Simulation summary

crystal, symmetry, method, result
Tl2Ag2SiS4, Ibam, r2SCAN meta-GGA, electronic permittivity by r2SCAN 7.23
rhombohedral AgTa(BO₃)₂, "R3̄, no. 148", r2SCAN meta-GGA, volume 11.2 Å³ per atom
Y(NH2)3, R-3, r2SCAN+D3, energy of formation -0.68 eV per atom
orthorhombic Ca₂NbO₃N, "Pca2₁, no. 29", r2SCAN+rVV10, net moment 0.00 μB per atom
monoclinic NiBi₆Br, "Cm, no. 8", r2SCAN+rVV10, energy of formation -0.10 eV per atom
PbNbS2, P-6m2, r2SCAN meta-GGA, density 7.23 g/cm³; cohesive energy 4.78 eV/atom; states at Fermi level 0.265 per eV per atom
monoclinic GeBrF₅, "C2/c, no. 15", r2SCAN+rVV10, volume 15.1 Å³ per atom
orthorhombic IrZn₂, "Cmcm, no. 63", r2SCAN meta-GGA, density 13.08 g/cm³; energy above competing phases 9 meV/atom; cohesive energy 3.62 eV/atom; states at Fermi level 0.21 per eV per atom